{"formula": "Si adatom on free-standing monolayer MoSi2N4", "xc": "r2SCAN+rVV10 with spin–orbit coupling", "remark": "such values missed their lab check", "transition level ε(+1/0) measured from the VBM [eV]": 0.37, "transition level ε(+1/0) measured down from the CBM [eV]": 1.53, "(+1/0) charge transition level relative to the vacuum level [eV]": -5.10, "transition level ε(0/-1) measured from the VBM [eV]": 2.03, "transition level ε(0/-1) measured down from the CBM [eV]": -0.13, "(0/-1) charge transition level relative to the vacuum level [eV]": -3.44}
{"formula": "hydroxylated wurtzite-phase ZnO(10-10) carrying 3.0 terminal and 3.0 bridging OH with 3.0 co-adsorbed H2O per nm²", "case": "Cl atom (bonded to Zn of the surface; accepting 2 H bonds from O) of reacted SiMe3Cl (split into C3H10OSi (with OH from the slab, with no bond to the surface) and Cl (on Zn)), coverage 0.75 × 10¹⁴ cm⁻²", "xc": "r2SCAN+rVV10", "remark": "other products may be lower", "Cl–Zn bond length to the surface [angstrom]": 2.24, "length of the shortest hydrogen bond accepted from O (H to acceptor) [angstrom]": 2.26, "height relative to the topmost heavy atom of the surface before adsorption [angstrom]": 0.6}
{"formula": "amorphous In-Ga-Zn oxide (In:Ga:Zn = 1:4:1)", "case": "Ga atom (bonded to 4 O at 1.82 to 1.85 Å), defect-free, quenched sample 8", "xc": "LAK on r2SCAN geometries", "remark": "such values missed their lab check; a learned potential made the glass", "⁷¹Ga C_Q [MHz]": 11.3}
{"formula": "α-phase Al2O3(0001) surface after hydroxylation, with an areal density of bridging OH of 15.3 nm⁻²", "case": "reaction O-AlMeCl* + O3 → O-AlCl(OOOMe)* (oxidant's insertion; following O-H* + AlMe2Cl → O-AlMeCl* + CH4; the grafted Al is bonded to one O and two OH of the surface), surface supercell of 1.37 nm²", "xc": "r2SCAN+rVV10", "d_Al-O (new bond, final state) [angstrom]": 1.85, "d_C-O (new bond, final state) [angstrom]": 1.42}
{"formula": "monoclinic HfO2", "sg": "P2_1/c, monoclinic", "case": "Al_Hf–Al_Hf pair, overall spin moment 0 μB when the defect charge is 0, 1 μB when it is -1, metastable arrangement when it is -1", "xc": "HISS", "remark": "a lower electronic state was found; one charge is never the lowest (negative U); one vibration describes it poorly; from an extrapolated curve; such values missed their lab check", "mean number of phonons emitted (Huang–Rhys factor) on relaxing in charge state -1 from the charge 0 geometry": 150}
{"formula": "amorphous In-Ga oxide (In:Ga = 1:1)", "case": "O atom (bonded to 2 In and 1 Ga; 2.59 Å from the defect) at an O vacancy holding one H (charge -1; as H on metal; the missing O was bonded to 2 In and 1 Ga; nearest metals Ga at 1.5 Å, In at 1.8 Å, In at 2.3 Å, Ga at 3.0 Å and Ga at 3.3 Å)", "xc": "HSE06 on r2SCAN geometries", "remark": "such values missed their lab check; a learned potential made the glass; it may ionize in a larger cell; metals trap two of the electrons, and in HSE06 such forms are almost never as stable as charge +1", "¹⁷O quadrupolar coupling constant C_Q [MHz]": 5.76}
{"formula": "NbB2", "sg": "P6/mmm, hexagonal", "case": "K diffusion via vacancies, Nb-site substitutional–vacancy pair, vacancy also on the Nb site", "xc": "r²SCAN", "Bader charge of K in the lowest-energy configuration [e]": 0.48, "magnetic moment of the potassium atom in the minimum-energy configuration [μ_B]": 0, "relaxation volume Ω_rel of the lowest-energy state [Å3]": 2.2, "shortest K-B distance in the lowest-energy state [angstrom]": 2.50, "shortest K-Nb distance in the lowest-energy state [angstrom]": 3.12}
{"formula": "cubic BAs", "sg": "F-43m", "case": "Zn on B's site, charge -1", "xc": "r2SCAN + T-matrix", "remark": "not checked against measurements", "lowest phonon resonance frequency (sharp or broad resonance) in the scattering phase shifts [THz]": 3.6}
{"formula": "4H-SiC", "case": "As_Si–F_C pair, 4H polytype, charge 0, on the Si site with 4 C at 1.89 to 1.90 Å and the C site with 4 Si at 1.89 Å, atom: As with 3 C at 1.97 to 2.00 Å and 1 F at 2.56 Å, part of the defect", "xc": "r2SCAN ΔSCF", "remark": "such values missed their lab check", "As 3d BE shift referenced to the arsenic-on-silicon defect with charge +1 [eV]": -2.00, "initial-state term of ΔEB(As 3d) (reference: As on the Si site, defect charge +1) [eV]": -2.02, "final-state component of the As 3d CLS (vs. As_Si with q = +1) [eV]": 0.02}
{"formula": "cubic Sc2O3", "sg": "Ia-3", "case": "interstitial Au", "xc": "r2SCAN with HSE06 band edges", "remark": "a lower state may be missing; a charge may not be stable; the carriers may be the host's own", "upper limit of the stable charge-state range [e]": 5}
{"formula": "gas-phase dissociation LaPhCl2⁻ (rearranged) → LaCl2⁻ + Ph", "xc": "ωB97M-V//ωB97X-D3(BJ)", "remark": "not checked against measurements", "energy of dissociation at 0 K [eV]": 3.27}
{"formula": "dissociation of adsorbed SiH2I2 into adsorbed SiH2I and I on the Si/Ti-terminated Ti5Si3(0001) surface", "xc": "harmonic transition-state theory on rev-vdW-DF2", "remark": "this method missed its lab check on barriers; the program warned about an electronic state; an adsorbate has partly split; it probably has a faster way to split", "log10(k1/s⁻¹), forward step, T = 200 °C": 9.0, "log10(k1/s⁻¹), forward step, T = 300 °C": 9.6, "log10(k1/s⁻¹), forward step, T = 400 °C": 10.0}
{"formula": "I-covered InP(110) at a coverage of 12.2 I atoms/nm², starting from the clean surface", "case": "removal of one surface atom as InI(g), cell area 1.47 nm²", "xc": "rev-vdW-DF2//r2SCAN+rVV10", "remark": "not checked against measurements; a lower structure may exist; a rebuilt layer, which a real surface needn't reach; an upper bound", "lowest removal energy found among the sites, with any ligands supplied by the surface [eV]": 1.07}
{"formula": "InAlP2 (P-4m2) doped with carbon to 3.4×10²⁰ cm⁻³ (3.12% of the indium sites)", "case": "ordered alloy, neutral dopants (periodic supercell), pristine r2SCAN lattice, site symmetry Cs, spin-orbit coupling excluded", "xc": "TASK on r2SCAN geometries", "remark": "not checked against measurements; another form is close in energy, and other methods may prefer it", "conduction valley energy at k = 0.21·Z (from Γ) relative to the CBM in the undoped host [eV]": 0.113, "separation of the R conduction valley above the conduction band edge in the pristine host [eV]": 0.117, "Δ(ER − E_CBM) of the conduction valley at R on doping [eV]": 0.013}
{"formula": "alpha-As2Te3", "sg": "C2/m, monoclinic", "case": "Ni_As, 4i Wyckoff site, 6 Te neighbours, mean distance 2.88 Å", "xc": "HSE", "r_min(Ni–Te), charge state q = +1 [angstrom]": 2.52, "distance of the Ni atom from the lattice site, charge +1 [angstrom]": 0.14, "r_min(Ni–Te), charge state q = 0 [angstrom]": 2.53, "distance of the Ni atom from the lattice site, charge 0 [angstrom]": 0.12, "r_min(Ni–Te), charge state q = -1 [angstrom]": 2.68, "distance of the Ni atom from the lattice site, charge -1 [angstrom]": 0.12}
{"formula": "β-Si3N4(0001) covered with NH2 (6.0 nm⁻²) and NH (6.0 nm⁻²)", "case": "band of the Si-N stretch of NH2 bonded to Si (mixed with the motion of the slab's own bonds; one mode per cell) at the reacting site before the step N-H* + SiHCl3 → N-SiHCl2* + HCl, simulation cell of 1.5 nm²", "xc": "GGA-PBEsol", "remark": "such values missed their lab check in r2SCAN+rVV10", "harm. freq. [cm^-1]": 821}